First-principles data

According to r2SCAN+rVV10, an As dangling bond (back-bonded to two Ga) near the Al2O3/As-terminated GaAs(001) interface (0.7 Å into the GaAs from interface 1, the upper As-terminated (001) face of GaAs against Al2O3, total charge 0, reaction: among the atoms of As• + H2O, a step that breaks O-H and forms As-H and Al-O) (remark: one path at one site in one model; a more direct path may be much lower; not checked against measurements) has a ΔETS vs. DB⁰ + H₂O(g) of -0.64 eV.
At the RPBE level, a Si dangling bond (backed by three Si, a centre of the Pb family) near the interface of SiO₂ on Si(110) (0.9 Å into the Si from interface 1, total charge 0, reaction: Si• + H2O → Si-OH + H) (remark: one path at one site in one model; the bonds that change differ from those named; the released atom ends up bonded, not free; not checked against measurements) shows a ΔETS vs. DB⁰ + H₂O(g) of 1.22 eV and a ΔEFS vs. DB⁰ + H₂O(g) of 0.34 eV.